Formula  System  Functional  Remark  Initial-state In 1s core-level shift (CLS) from the mean In binding energy in the defect-free film [eV]  Initial-state chemical shift of the In 1s XPS binding energy from the same atom's defect-free value [eV]
InGaZnO4 in a low-density amorphous state at 5.53 g/cm³  In atom (bonded to 5 O; 3.46 Å from the defect) at interstitial H (charge -1; as H on metal; nearest metals In at 1.8 Å, In at 2.1 Å, Zn at 2.9 Å, In at 3.4 Å and In at 3.5 Å)  r²SCAN  not checked against measurements; a learned potential made the glass; usually not the lowest form at this charge; without the cell's charged background, about 0.2 eV higher per unit of positive charge; with the core hole its sign may differ  -0.11  -0.04